Computed values

According to MACE-MPA-0 (machine-learned potential), monoclinic Al4CuRh in No. 12 has a formation energy of -0.42 eV per atom. According to r2SCAN, trigonal Ca2CuGeNi3Si in No. 156 has a calculated band gap of 0.00 eV. According to r2SCAN, Ba2SrUO6 in Fm-3m (remark: doubtful) has a hole mass (harmonic mean over directions) of 1.508 m_e. At the HISS level, monoclinic HfPd2Se6 in No. 12 ((010)-plane biaxial strain: +1%) shows a calculated band gap of 0.56 eV. According to HSE06, orthorhombic Lu2SiZn3 in No. 69 has a calculated band gap of 0.00 eV. According to PET-OMat-S (machine-learned potential), orthorhombic Be8HfTa3 in No. 69 has a volume of 11.8 Å³ per atom. According to r2SCAN, Sc4InC2Pb in P-6m2 has a density of 5.851 g/cm³, a mean distance to the nearest neighbour of 2.523 Å, a lattice constant a of 3.379 Å, a lattice constant c of 15.09 Å and a mean distance from the In site to its 12 nearest neighbours of 3.296 Å. According to r2SCAN, Au2Ag2Ga in C2/c has a density of 13.15 g/cm³, a mean distance to the nearest neighbour of 2.747 Å, a lattice constant a of 9.843 Å, a lattice constant b of 5.160 Å, a lattice constant c of 7.443 Å and a β of the conventional cell of 114.8 °.